First-principles data

At the r2SCAN level, In6Se (R-3m) shows a volume of 33.9 Å³ per atom.